Simulation summary

Compound; Symmetry; Case; Theory; Remark; Result
Ga2AlPAs2; Cm; -; r²SCAN; -; "length of lattice vector a 13.13 Å; b-axis lattice constant 3.959 Å; unit-cell parameter c 5.600 Å; density ρ 4.380 g/cc; avg. NN distance r_NN 2.396 Å; lattice parameter β (conventional cell) 115.2 degrees"
Hf4CN2; I-4m2, tetragonal; (100)-plane biaxial strain: -2.4%; GGA-PBEsol; doubtful; energy relative to the unstrained structure 21.33 meV per atom
SrFe2ZrO6; Imm2, orthorhombic; (001)-plane biaxial strain: +1%; GGA-PBE; -; net magnetic moment μ 0.65 Bohr magnetons per atom
Sc2AlAs3; P-6m2, hexagonal; -; GGA-PBE; -; mean density of states in a window of roughly ±0.2 eV centred on E_F 0.194 states/eV per atom
MgZnO2; R-3m, rhombohedral; -; GGA-PBE; -; hole effective mass (harmonic mean over directions) 1.168 m_0
MnBi2P2I2; R-3m, rhombohedral; (0001)-plane biaxial strain: -1%; DFT-LDA; doubtful; "mean density of states in a window of roughly ±0.2 eV centred on E_F 0.368 states/eV per atom; spin polarization ratio near the Fermi energy -12.51 %"
Al2SeS; -; ultrathin sheet; HSEsol; -; calculated smallest direct gap 2.820 eV
CuSn2ZnO4; P4/nmm, tetragonal; with the lattice vectors of CdSn2ZnO4; PBE+D3(BJ); doubtful; net magnetic moment μ 0.04 Bohr magnetons per atom